Calculated properties

α-arsenic(III) telluride (C2/m), carbon in an interstitial position (C_i) / HSE06 / nearest-neighbour C–As distance, charge state +4 1.95 Å / nearest-neighbour C–As distance, charge state +2 1.93 Å / nearest-neighbour C–As distance, charge state +1 1.89 Å / nearest-neighbour C–As distance, charge state 0 2.02 Å